{"compound": "Cu2Co", "space_group": "P-3m1", "method": "HSE12", "net magnetic moment μ [μ_B/atom]": 0.68}